DFT results

PBEsol on r2SCAN geometries gives Ir-for-W substitution in amorphous W2N (averaged over sites) (remark: not checked against measurements; a learned potential made the glass; some hops differ from the host atom's; some hops end in hardly any well; sites were chosen for an easy hop of the host's atom) a vacancy-mechanism activation energy referenced to W self-diffusion, ΔEm − Eb with Eb positive for attraction of -0.01 eV.